HISS predicts that Sn3STe5 in P3m1 has a computed band gap of 0.00 eV.
LDA gives ordered KMg0.5Zn0.5F3 in Fm-3m (remark: doubtful) a hole mass (harmonic mean over directions) of 4.561 m_e.
PBEsol predicts that KC2O2 in C2/m (cell parameters taken from RbC2O2) has a computed smallest direct gap of 2.784 eV.
PET-OMAD-S (machine-learned potential) predicts that ordered Ge0.8Sn0.2Te in Immm has a shear modulus (Hill average) of 29.03 GPa, a Young's modulus (Hill average) of 72.82 GPa, a Poisson's ratio (Hill average) of 0.254, a longitudinal speed of sound in a polycrystal of 3.675 km/s, a transverse speed of sound in a polycrystal of 2.109 km/s and an elastic Debye temperature of 233.5 K.
r2SCAN gives Hf2NbGe in P4/mmm (remark: doubtful) a Drude plasma energy (along c) of 3.707 eV and a resistivity times mean free path, ρλ (along c) of 17.02 10⁻¹⁶ Ω m².
LDA gives AgSn2 in Fm-3m (remark: without LO-TO splitting) a highest zone-center phonon of 124 cm⁻¹.
PBEsol gives GaAlB2Sb4 in Pmm2 a volume of 23.0 Å³ per atom.
PBEsol predicts that HP-Bi2O3 has a lowest optical phonon at the zone centre (negative if imaginary) of 41.97 cm⁻¹, a mean electronic relative permittivity of 7.755, a long-wavelength refractive index (mean over directions) of 2.785 and a birefringence (extraordinary less ordinary index) of 0.013. Experiment gives Bi2O3 (monoclinic, P21/c) a refractive index of 2.45 (at 589 nm, only one index listed).
r²SCAN+D3(BJ) predicts that C3IN in P21/m has a lowest optical phonon at the zone centre (negative if imaginary) of 32.09 cm⁻¹.
r²SCAN+D3(BJ) gives Sr3Al2As4 in C2/c a volume of 26.5 Å³ per atom.
rVV10 gives BSeCl in Amm2 a volume of 24.0 Å³ per atom.
sX-LDA predicts that CsRbSe in P4/nmm (on the lattice of CsKSe) has a computed band gap of 2.62 eV.